DFT results

crystal  system  theory  remark  mean defect scattering rate of 2 THz phonons [ns⁻¹]  mean defect scattering rate of 3 THz phonons [ns⁻¹]  mean defect scattering rate of 4 THz phonons [ns⁻¹]  mean defect scattering rate of 6 THz phonons [ns⁻¹]  mean defect scattering rate of 8 THz phonons [ns⁻¹]  mean defect scattering rate of 12 THz phonons [ns⁻¹]
zinc-blende silicon carbide  barium-on-carbon substitution, charge +4, no free-carrier scattering, 1e20 defects/cm³  r2SCAN + T-matrix and Boltzmann transport  this method missed its lab check on dopants that give free carriers; the defect's scattering is probably a little low  120  22  19  48  170  200